compound, symmetry, theory, calculated band gap E_g of an isolated single layer [eV]
Mg4GeBiI, P-3m1, r2SCAN+rVV10, 0.75
ZrMo3Te6I2, P6_3/mmc, r2SCAN+rVV10, 0.77
PbHfN2, P-3m1, vdW-DF3-opt2, 1.03
Ta8Mo7S, P4mm, r2SCAN+rVV10, 0.00